When a Cr-on-Hf substitution (Cr_Hf) in monoclinic HfO2 [P2_1/c, No. 14] (μ_tot(q = +1) = 1 μB, μ_tot(q = 0) = 2 μB) is calculated with hybrid DFT (HSE06), the offset ΔQ of the potential energy curve minima for charge states +1 and 0 is 3.14 amu^½ Å and the maximum displacement of any atom between the q = +1 and q = 0 geometries is 0.22 Å.